Computed values

formula  space group  system  functional  result
trigonal lanthanum yttrium lutetium oxide (La2YLuO6)  #156  -  GGA-PBE  volume 14.9 Å³/atom
hexagonal PtSTe  #186  two-dimensional crystal, 5 layers  PBE+D3(BJ)  cleavage energy 0.97 J/m2